First-principles data

Formula & Case & Functional & Remark & Frozen-fragment dissociation energy for loss of neutral HfBr [eV] \\
\hline
reconstructed bare monoclinic HfO₂(001) with O then replaced by 2 Br at 0.9 per nm² & recoil ejection of HfBr from the surface, kick along the outward normal to the group HfBr as a whole with ligands that it shared with its neighbours, which has 4 Hf-O and 1 Hf-Br bonds to the surface and whose Hf lies 1.93 Å below the highest atom, 1.06 nm² cell at 0 K & r²SCAN & not checked against measurements & 18.79 \\